crystal, symmetry, case, method, remark, result
Ca2Si3, Immm, -, r²SCAN+D3(BJ)-ATM, -, "density of states N(E) averaged over approximately EF ± 0.2 eV 0.401 states/eV per atom; Drude ħω_p (rms average over x, y and z) 5.585 eV; direction-averaged ρλ 13.17 10⁻¹⁶ Ω m²"
LaAuCdGe2, I-4m2, -, PBEsol+SOC, doubtful: it includes the strain energy of another functional's geometry, E_form -0.53 eV atom⁻¹
Ga3NSb2, I-4m2, fixed In3NSb2 cell, DFT-PBEsol, -, density of states N(E) averaged over approximately EF ± 0.2 eV 0.399 states/eV per atom
Ga3B2P5, Imm2, -, DFT-r2SCAN, -, E_form -0.34 eV atom⁻¹
KAuH2, R-3m, -, DFT (LDA), doubtful: it relaxed to a cell whose proportions differ from the given one's by over 8%, C44 3.60 GPa
boron nitride, F-43m, +1.2% [111] uniaxial strain, non-SCC DFTB (tight binding), -, energy difference ΔE with respect to the unstrained lattice 1.822 meV/atom; longitudinal stress in uniaxial tension (+) or compression (−) 7.471 GPa
Lu3AlN, Pm-3m, -, DFT-PBEsol, -, bulk modulus B0 106 GPa
HfNiGa, I4mm, -, DFT-r2SCAN, -, volume per atom 15.2 A^3/atom
rubidium hexafluorotantalate, Fm-3m, +3% [111] uniaxial strain, G0W0+BSE, -, binding energy of the lowest zero-momentum exciton 4.919 eV; EX (lowest bright state) 7.184 eV; index of refraction at 589 nm (excitons included) 1.324
B2CS, I-42d, -, DFT (LDA), without LO-TO splitting, highest-frequency Γ mode without LO–TO splitting 1035 cm^-1
scandium(III) selenide, Immm, +1% [010] uniaxial strain, PET-OMat-S (machine-learned potential), -, energy difference ΔE with respect to the unstrained lattice 0.963 meV/atom; longitudinal stress in uniaxial tension (+) or compression (−) 1.226 GPa
niobium gallium carbide MAX phase, P6_3/mmc, "+2.4% (11-20) biaxial strain, out-of-plane dimension fixed", DFT-r2SCAN, without LO-TO splitting, highest-frequency Γ mode without LO–TO splitting 617 cm^-1
Ca2AlTaO6, Fm-3m, -, SevenNet-l3i5 (machine-learned potential), -, E_form -3.03 eV atom⁻¹
Ir2ZnGe, Fm-3m, -, rev-vdW-DF2, -, lowest ω_opt(Γ) (< 0 if imaginary) 135.6 cm^-1
D022 VNi3, -, +1.6% [001] uniaxial strain, WC, -, density of states N(E) averaged over approximately EF ± 0.2 eV 0.689 states/eV per atom; avg. Fermi velocity vF 2.704 10⁵ m/s
KAuC2, P4_2/mmc, (001) in-plane biaxial strain of -2.4%, DFT-r2SCAN, -, lowest ω_opt(Γ) (< 0 if imaginary) 25.54 cm^-1; average high-frequency dielectric constant 4.227; long-wavelength index of refraction (isotropic average) 2.056; optical birefringence (extraordinary minus ordinary) -0.468